At the PBEsol level, the (100) surface of Hf2Zr3N5 (space group C2/m) (9.3 Å film) shows a mean NN distance of 2.134 Å, a separation of the film's two opposite outermost atomic planes of 7.884 Å and a minimum interatomic distance of 2.023 Å.
According to PBEsol, the (010) surface of IrAl3 (space group C2/m) (5.8 Å film) has a work function Φ of 4.3 eV.
At the PBE+D3(BJ) level, CrAlO2Cl2 (space group Pmm2, no. 25) shows a maximum spin magnetic moment on a single atom of 2.700 Bohr magnetons.
At the PBE level, an ordered Hf0.5Zr0.5O2(010) slab (space group Pc, no. 7) (15.7 Å thick) (remark: doubtful: it includes the strain energy of another functional's geometry) shows a surface energy of 1.2 J m⁻².
According to PBE+D3(BJ), a two-dimensional (2D) nanosheet of SrFI has an electron affinity χ of 2.1 eV.
At the PBE level, TiPdSi2 (space group P2_1/m, no. 11) shows a volume of 15 A^3/atom.
According to r2SCAN, a Sn2Si3C2Ge3(010) slab (space group Cm, no. 8) (7.5 Å thick) (remark: doubtful: it includes the strain energy of another functional's geometry) has a surface energy of 1.0 J m⁻².
At the PET-OMat-S+D3(BJ) (machine-learned potential) level, an A-type Sc2O3(0001) slab (11.1 Å thick) shows a surface energy of 0.8 J m⁻².
According to HSE06@PBE, the (11-20) surface of Li2HCl (space group R-3m) (11.6 Å film) has a calculated energy gap of 4.6 eV.
According to PBE, a wurtzite InP(10-10) slab (14.2 Å thick) (remark: doubtful: it includes the strain energy of another functional's geometry) has a surface energy of 0.5 J m⁻². Experimentally, InP (F-43m) has a surface energy of 0.86 J/m² (single crystal, (110) face, indentation bend fracture).
At the PBE level, the (010) surface of MgScGe2 (space group Amm2) (8.1 Å film) shows a work function Φ of 3.7 eV.
According to r2SCAN, the (100) surface of Cd2ZnTe3 (space group Imm2) (6.7 Å film) has a mean NN distance of 2.678 Å, a separation of the film's two opposite outermost atomic planes of 4.941 Å and a minimum interatomic distance of 2.580 Å.